rev-vdW-DF2 run on OH on F/Rh(111) at an F precoverage of 11.9 atoms/nm², 1.01 nm² cell finished: net Bader charge of the adsorbate = -0.22 e, work-function difference between the surface with and without the adsorbate = -0.05 eV, highest harmonic vibrational frequency of the adsorbate = 2733 cm-1
r²SCAN+rVV10 run on Hf(NEtMe)4 adsorbed on bare bixbyite In2O3(111), coverage 0.56 per nm², intact finished: net Bader charge of the adsorbate = 0.18 e, vacuum level shift upon adsorption = -0.74 eV
r²SCAN+rVV10 run on CH3COOH/InAs(110) (clean surface), coverage 0.64 per nm², intact finished: net Bader charge of the adsorbate = -0.04 e, vacuum level shift upon adsorption = -0.42 eV
rev-vdW-DF2 run on adsorbed CH2CHCHC on Ni–Si-terminated NiSi(010) (lattice constants ordered b < a < c) finished: net Bader charge of the adsorbate = -1.97 e, ΔWF on adsorption, 1.16 nm² per adsorbate = -0.47 eV, highest harmonic vibrational frequency of the adsorbate = 3055 cm-1
r²SCAN+rVV10 run on tetrakis(dimethylamino)titanium on the bare (110) face of Ta, coverage 0.81 per nm², intact finished: net Bader charge of the adsorbate = -0.84 e, ΔΦ_ads = -1.76 eV
rev-vdW-DF2 run on NH2 adsorbed on Mo(321) precovered with 9.0 CO per nm², 1.11 nm² cell (remark: the layer rearranges into a lower form than its reference; the layer has a lower arrangement that the search missed; the search may have missed a lower arrangement of the layer) finished: net Bader charge of the adsorbate = -0.40 e, work-function difference between the surface with and without the adsorbate = -0.27 eV, highest harmonic vibrational frequency of the adsorbate = 3418 cm-1
rev-vdW-DF2 run on C2H5 adsorbed on Al-terminated D023-ZrAl3(110) finished: net Bader charge of the adsorbate = -0.71 e, ΔWF on adsorption, 1.47 nm² per adsorbate = 0.05 eV, highest harmonic vibrational frequency of the adsorbate = 2973 cm-1
rev-vdW-DF2 run on AlI3 on Al-terminated Al3Ti(110) with 17.9 Ti atoms per nm² preadsorbed, 1.4 nm² cell (remark: the surface itself rearranges; the program warned about an electronic state; an adsorbate has partly split; it may split as it lands) finished: net Bader charge of the adsorbate = -1.57 e, work-function difference between the surface with and without the adsorbate = -0.12 eV, highest harmonic vibrational frequency of the adsorbate = 169 cm-1
rev-vdW-DF2 run on SiH3 adsorbed on Si-terminated tetragonal MoSi2(112) precovered with 6.5 I per nm², 1.24 nm² cell (remark: the surface itself rearranges; the layer has a lower arrangement that the search missed) finished: net Bader charge of the adsorbate = -0.28 e, work-function difference between the surface with and without the adsorbate = -0.09 eV, highest harmonic vibrational frequency of the adsorbate = 2210 cm-1
r²SCAN+rVV10 run on InMe3 adsorbed on α-quartz SiO2(10-10) with 7.6 vicinal silanols per nm², coverage 0.76 per nm², intact finished: net Bader charge of the adsorbate = 0.01 e, vacuum level shift upon adsorption = -0.10 eV
rev-vdW-DF2 run on atomic Al adsorbed on Al/Rh-terminated RhAl(110) precovered with 8.9 O per nm², 1.01 nm² cell (remark: the surface itself rearranges; may include a further rebuilding of the surface) finished: net Bader charge of the adsorbate = 2.42 e, work-function difference between the surface with and without the adsorbate = -0.27 eV, highest harmonic vibrational frequency of the adsorbate = 666 cm-1
rev-vdW-DF2 run on C2H5 on Ru(0001) with 0.6 p-cymene nm⁻² preadsorbed, 1.59 nm² cell, cymene: p-cymene finished: net Bader charge of the adsorbate = -0.29 e, work-function difference between the surface with and without the adsorbate = -0.21 eV, highest harmonic vibrational frequency of the adsorbate = 3015 cm-1
rev-vdW-DF2 run on Al(CH3CH(CH2)CH3)3 adsorbed on Al/Sc-terminated Al3Sc(111) precovered with 2.5 (Cp) per nm², 2.03 nm² cell finished: net Bader charge of the adsorbate = -0.11 e, work-function difference between the surface with and without the adsorbate = -0.08 eV, highest harmonic vibrational frequency of the adsorbate = 3000 cm-1
rev-vdW-DF2 run on H2 adsorbed on the CH3-precovered (8.8 nm⁻²), Al/Ir-terminated IrAl(110) surface, 1.02 nm² cell finished: net Bader charge of the adsorbate = 0.00 e, work-function difference between the surface with and without the adsorbate = -0.01 eV, highest harmonic vibrational frequency of the adsorbate = 4280 cm-1
r²SCAN+rVV10 run on SiMe3Cl adsorbed on bare α-Al2O3(1-102), coverage 0.82 per nm², intact (remark: at best metastable, as a reacted form is lower in r2SCAN+rVV10) finished: net Bader charge of the adsorbate = -0.01 e, vacuum level shift upon adsorption = -0.75 eV
r²SCAN+rVV10 run on SiH3 on clean monoclinic HfO2(-111), coverage 0.76 per nm², intact finished: net Bader charge of the adsorbate = 0.79 e, vacuum level shift upon adsorption = 0.13 eV, unsigned net spin moment of the adsorbate by Hirshfeld population analysis = 0.09 μ_B
rev-vdW-DF2 run on SiI3 surface species on a Mo5Si3(110) slab with silicon termination (remark: some starts fell apart, so it may be short-lived) finished: net Bader charge of the adsorbate = -0.50 e, ΔWF on adsorption, 1.01 nm² per adsorbate = -0.25 eV, highest harmonic vibrational frequency of the adsorbate = 221 cm-1
rev-vdW-DF2 run on CH4 on Al-terminated Al3Ta(110) with 8.6 preadsorbed CH3 per nm², 1.4 nm² cell (remark: the layer has a lower arrangement that the search missed) finished: net Bader charge of the adsorbate = -0.01 e, work-function difference between the surface with and without the adsorbate = -0.02 eV, highest harmonic vibrational frequency of the adsorbate = 3060 cm-1
rev-vdW-DF2 run on SiH3N(CH3)2 adsorbed on the Ru/Si-terminated (110) facet of RuSi with CsCl-type structure at an Si precoverage of 14.4 per nm², 0.97 nm² cell finished: net Bader charge of the adsorbate = 0.04 e, work-function difference between the surface with and without the adsorbate = -0.92 eV, highest harmonic vibrational frequency of the adsorbate = 3007 cm-1
rev-vdW-DF2 run on CH2OH adsorbed on Al/Cu-terminated θ-CuAl2(101) finished: net Bader charge of the adsorbate = -0.83 e, ΔWF on adsorption, 1.41 nm² per adsorbate = -0.31 eV, highest harmonic vibrational frequency of the adsorbate = 3422 cm-1
rev-vdW-DF2 run on Ru(EtCp)2 adsorbed on Al-terminated RuAl(100) precovered with 13.6 H per nm², 1.61 nm² cell finished: net Bader charge of the adsorbate = -0.05 e, work-function difference between the surface with and without the adsorbate = -1.26 eV, highest harmonic vibrational frequency of the adsorbate = 3152 cm-1
r²SCAN+rVV10 run on HBr adsorbed on GaN(10-10) carrying a single NH2 on every top-layer Ga and a single H on every top-layer N, coverage 1.01 per nm², intact (remark: at best metastable, as a reacted form is lower in r2SCAN+rVV10) finished: net Bader charge of the adsorbate = -0.01 e, vacuum level shift upon adsorption = -0.10 eV
rev-vdW-DF2 run on Cp adsorbed on Si-terminated NiSi2(111) precovered with 5.2 CH3 per nm², 1.15 nm² cell finished: net Bader charge of the adsorbate = -0.61 e, work-function difference between the surface with and without the adsorbate = -0.01 eV, highest harmonic vibrational frequency of the adsorbate = 3176 cm-1
rev-vdW-DF2 run on adsorbed CCHCCH(O)CH2CH2CC on Ir(100) finished: net Bader charge of the adsorbate = -1.29 e, ΔWF on adsorption, 1.19 nm² per adsorbate = -1.10 eV, highest harmonic vibrational frequency of the adsorbate = 3016 cm-1
r²SCAN+rVV10 run on N2O adsorbed on Cl-terminated Si(111), with one Cl on each top Si atom, coverage 0.87 per nm², intact finished: net Bader charge of the adsorbate = -0.01 e, vacuum level shift upon adsorption = 0.01 eV
rev-vdW-DF2 run on Al(C2H5)Cp adsorbed on Al-terminated Ni2Al3(10-11) (remark: an adsorbate's ring lies on the surface, and has nearly left its metal) finished: net Bader charge of the adsorbate = -1.69 e, ΔWF on adsorption, 1.21 nm² per adsorbate = -0.06 eV, highest harmonic vibrational frequency of the adsorbate = 3098 cm-1
rev-vdW-DF2 run on SiH3N(CH3)2 adsorbed on silicon-terminated IrSi(011) (lattice axes b < a < c) with a precoverage of 7.6 Cl per nm², 1.57 nm² cell (remark: it may split as it lands) finished: net Bader charge of the adsorbate = 0.21 e, work-function difference between the surface with and without the adsorbate = -0.52 eV, highest harmonic vibrational frequency of the adsorbate = 3022 cm-1
r²SCAN+rVV10 run on Si(OEt)4 adsorbed on a free monolayer of WSe2, coverage 0.66 per nm², intact finished: net Bader charge of the adsorbate = -0.04 e, vacuum level shift upon adsorption = -0.49 eV
rev-vdW-DF2 run on Si2H6/CoSi2(111) (Si-terminated) with 2.7 Cp/nm² preadsorbed, 1.49 nm² cell (remark: the search may have missed a lower arrangement of the layer) finished: net Bader charge of the adsorbate = 0.00 e, work-function difference between the surface with and without the adsorbate = -0.02 eV, highest harmonic vibrational frequency of the adsorbate = 2166 cm-1
rev-vdW-DF2 run on TiI adsorbed on Al-terminated γ-TiAl(110) precovered with 17.5 Al per nm², 1.37 nm² cell finished: net Bader charge of the adsorbate = 0.39 e, work-function difference between the surface with and without the adsorbate = 0.33 eV, highest harmonic vibrational frequency of the adsorbate = 311 cm-1
r²SCAN+rVV10 run on Pt(MeCp)Me3 adsorbed on Ge(100)-(2×1), with one Cl on each dimer atom, coverage 0.78 per nm², intact finished: net Bader charge of the adsorbate = 0.03 e, vacuum level shift upon adsorption = -0.14 eV
rev-vdW-DF2 run on SiH2I on Si-terminated tetragonal WSi2(112) with 4.0 N(CH3)2 nm⁻² preadsorbed, 1.24 nm² cell finished: net Bader charge of the adsorbate = -0.19 e, work-function difference between the surface with and without the adsorbate = 0.49 eV, highest harmonic vibrational frequency of the adsorbate = 2197 cm-1